First-principles data

InCu7O4 (C2/m)
functional: PBE
computed band gap: 0.28 eV

In2O (Pn-3m)
functional: PBEsol+SOC
remark: without LO-TO splitting
top optical phonon: 315 cm-1

Y2TaNbO8 (C2), +0.75% biaxial strain in the (010) plane
functional: PBE
computed band gap: 3.72 eV

zinc-blende GaN (F-43m), under biaxial strain of +2% in the (110) plane
functional: Stillinger-Weber (force field)
energy relative to the unstrained cell: 11.07 meV/atom
mean in-plane stress, positive in tension: 7.615 GPa

SnSi7 (P-43m)
functional: PET-OMat-S (machine-learned potential)
lowest optical phonon at the zone centre (negative if imaginary): 97.62 cm⁻¹

β-tridymite SiO2, under uniaxial strain of +2.4% in the [11-20] direction, other dimensions fixed
functional: PET-OMAD-S (machine-learned potential)
energy relative to the unstrained cell: 6.658 meV/atom
uniaxial stress, positive in tension: 5.143 GPa

GaPO4 (I-4), keeping the AlPO4 lattice
functional: MACE-MPA-0 (machine-learned potential)
bulk modulus: 24 GPa

B5N2P3 (Imm2)
functional: PBE
energy of formation: -0.34 eV/atom